MnP-type nickel monosilicide (Pnma, no. 62), +2.4% biaxial strain in the (001) plane, other dimensions held
functional: rSCAN
electronic DOS in a window of about ±0.2 eV centered on the Fermi energy: 0.244 states/eV per atom

ZrMoS₄ (P6̄m2, no. 187), -1.5% uniaxial strain along [11-20]
functional: PBE+D3(BJ)
remark: doubtful
electronic DOS in a window of about ±0.2 eV centered on the Fermi energy: 0.154 states/eV per atom